DFT results

Calculations on interstitial H near the interface of Si3N4 on the polar faces of GaN (0.0 Å into the amorphous Si3N4 from interface 2, the N face, (000-1), of GaN against Si3N4, bonded to 1 N at charge +1, bonded to 1 N at charge -1) with HISS (remark: one site in one model; a metastable level in HSE06; the H stays a proton, with its electrons on the stack's own atoms; the same calculation in HSE06 missed its lab check) yield a thermodynamic charge transition level ε(0/-1) referenced to the GaN valence band maximum of 1.05 eV.
With TASK, we obtain for a near-interface H interstitial at coherently strained Al0.25Ga0.75N on GaN(0001) (5.3 Å from interface 1 on the GaN side, Ga-polar GaN(0001)/Al0.25Ga0.75N, bound to 1 N in the +1 charge state and 3 Ga in the -1 state) (remark: one site in one model; one charge is only metastable; the same calculation in HSE06 missed its lab check) a thermodynamic charge transition level ε(+1/0) referenced to the GaN valence band maximum of 3.41 eV.
Calculations on V_O near the SiO2/GaN(1-100) interface (a-SiO2 side, 3.5 Å from interface 2, site with 2 Si nearest neighbors) with r²SCAN (remark: one site in one model; a metastable level in HSE06; the same calculation in HSE06 missed its lab check) yield a thermodynamic charge transition level ε(+2/+1) referenced to the GaN valence band maximum of 1.94 eV and a thermodynamic charge transition level ε(+1/0) referenced to the GaN valence band maximum of 0.99 eV.
Calculations on a Ga vacancy near the interface of Al2O3 on GaN(0001) (6.1 Å into the GaN from interface 1, the Ga face, (0001), of GaN against Al2O3, at a site bonded to 4 N) with HISS (remark: one site in one model; a metastable level in HSE06; a broken-symmetry spin state; the same calculation in HSE06 missed its lab check) yield a thermodynamic charge transition level ε(+1/0) referenced to the GaN valence band maximum of 1.44 eV.
With HSE06, we obtain for an N vacancy near the interface of pseudomorphic Al0.5Ga0.5N on GaN(0001) (in Al0.5Ga0.5N, 1.0 Å from interface 1 (GaN (0001), Ga face, against Al0.5Ga0.5N), 1 Al + 3 Ga neighbours) (remark: one site in one model; one charge is only metastable; this method missed its lab check) a thermodynamic charge transition level ε(0/-1) referenced to the GaN valence band maximum of 3.31 eV, a CTL (0/-1) depth below the GaN CBM of -0.09 eV, a thermodynamic charge transition level ε(0/-1) referenced to the Al0.5Ga0.5N valence band maximum of 3.64 eV and a CTL (0/-1) depth below the Al0.5Ga0.5N CBM of 0.51 eV.